DFT results

| formula | space group | functional | result |
|---|---|---|---|
| Nb3N2 | R-3c | DFT (r2SCAN) | reflectivity (450 nm) 50 %; reflectivity (550 nm) 50 %; reflectivity (633 nm) 56 %; reflectivity (650 nm) 56 % |
| TlBS3 | P21/c | DFT (r2SCAN) | pressure derivative of the band gap -44.5 meV/GPa; theoretical band gap volume deformation potential 0.91 eV; theoretical volume deformation potential of the minimum direct band gap 1.19 eV; bulk modulus B 20.4 GPa |
| ordered Cs₀.₅Rb₀.₅CaBi | P4mm | r2SCAN shifted to the HSE06 gap + SOC | refractive index at 589 nm (E ⊥ c) 3.43; refractive index for 589 nm light polarised parallel to the c-axis 3.36 |
| cesium cerium fluoride (Cs₄CeF₇) | C2/m | r2SCAN+U | n(Cs 5p) per atom summed over filled states 5.9; Cs 5p-band center vs. VBM (occupied states) -8.93 eV; n(Ce 5d) per atom summed over filled states 1.0; Ce 5d-band center vs. VBM (occupied states) -5.93 eV; n(Ce 4f) per atom summed over filled states 1.2; Ce 4f-band center vs. VBM (occupied states) -0.47 eV |
| barium magnesium tin sulfide (BaMgSnS₄) | Fdd2 | r2SCAN+rVV10 | electron effective mass along c 0.58 mₑ; a-axis electron effective mass 0.89 mₑ; electron effective mass along the b axis 0.90 mₑ |
| MoSb | P4/nmm | r2SCAN+rVV10 | magnitude of the Sb quadrupole coupling constant 193 MHz; highest NQR transition frequency for Sb 57.8 MHz |
| rubidium cerium actinium sulfide (Rb₂CeAcS₄) | P2/m | r2SCAN+rVV10 shifted to the HSE06 gap | refractive index n (λ → ∞) 1.95; high-frequency dielectric constant 3.81; n(589 nm) 2.00; optical birefringence (λ → ∞) 0.079; refractive-index anisotropy at 589 nm 0.090; V-number 29 |
| Mg₁₂PtIn₃ intermetallic | P4/mmm | DFT (r2SCAN) | ħω_p (intraband, unscreened) 6.54 eV; minimum principal-axis bare plasma energy ħω_p,min 5.95 eV; energy of the lowest-lying plasmon 11.94 eV; −Re(ε)/Im(ε) at a wavelength of 633 nm 1.9; solar absorptance αs (opaque) 17 %; luminous transmittance of a 10 nm thick film 23 % |
| protactinium uranium oxide (PaU₄O₁₀) | I4/m | r2SCAN+U | DOS at EF 0.27 per eV per atom |
| V₂Ga₃Al₄ intermetallic | C2/m | DFT (r2SCAN) | avg. Bader charge (V) 0.38 e; avg. Bader charge (Ga) -0.74 e; avg. Bader charge (Al) 0.36 e |
| MoCr2PtN | P4/mmm | DFT (r2SCAN) | formation energy from the elements -0.42 eV/atom |
| SrLa₂Mg₃ intermetallic | P4/mmm | DFT (r2SCAN) | K0 29 GPa |
| C₆H₂₀N₃O₈P | P2₁ | r2SCAN+rVV10 | n(O 2p) per atom summed over filled states 5.0; O 2p-band center vs. VBM (occupied states) -2.89 eV; n(N 2p) per atom summed over filled states 3.7; N 2p-band center vs. VBM (occupied states) -5.95 eV |
| ScRh₄Sn₃ intermetallic | I4/mmm | DFT (r2SCAN) | EFG Vzz (Sc) -0.84 ×10²¹ V/m²; asymmetry parameter η of the Sc EFG tensor 0.00; magnitude of the Sc quadrupole coupling constant 4.44 MHz; highest NQR transition frequency for Sc 0.952 MHz; EFG Vzz (Rh) -0.61 ×10²¹ V/m²; asymmetry parameter η of the Rh EFG tensor 0.67 |
| lanthanum nickel arsenide (La₂Ni₃As₄) | P4̄m2 | DFT (r2SCAN) | Re(ε) at 633 nm 0.18; Im(ε) at 633 nm 14 |
| potassium beryllium sulfide (K₂BeS₂) | Ibam | DFT (r2SCAN) | energy separation ΔE to the next valence band 0.26 eV |